First-principles data

When the Ca_Hf–S_O center in monoclinic HfO2 [No. 14] (charge -1, spin 1/2, on the O site with 3 Hf at a mean 2.08 Å, about C1 symmetry, nucleus: O with 3 Hf at 2.05 to 2.25 Å and 1 S at 2.35 Å, 2.35 Å from the atom with the most spin) is calculated with r2SCAN on HSE06 geometries (remark: this charge is never the stable one; in a test radical the isotropic part was over 25% off the all-electron value), the isotropic part of the ¹⁷O hyperfine tensor is -66.5 MHz and the electron–nuclear dipolar coupling constant T for ¹⁷O (A∥ = A_iso + 2T) is -44.1 MHz.